DFT results

gaseous Pd(PMe3), name: (trimethylphosphine)palladium
functional: ωB97X-D3(BJ)
interatomic distance d(Pd-P): 2.172 Å